With PET-OMAD-S (machine-learned potential), we obtain for SiSn in P63/mmc a minimum optical phonon frequency ω_min at the Γ point (imaginary modes negative) of 38.42 cm^-1.

Calculations on BaPbSn2O6 in Pmm2 (+2% biaxial strain in the (100) plane, other dimensions held) with DFT (PBE) yield a mean in-plane normal stress in the tension-positive convention of 5.149 GPa.

With RPBE, we obtain for In3 La5 in P6_3/mcm (remark: doubtful: it includes the strain energy of another functional's geometry) a formation energy per atom of -0.35 eV atom⁻¹.

With DFT (PBE), we obtain for ordered Cd0.5Hg0.5S in P3m1 (+2.4% biaxial strain in the (10-10) plane) (remark: doubtful: the gap is so narrow that the bands may be crossed or inverted) a calculated bandgap energy of 0.13 eV.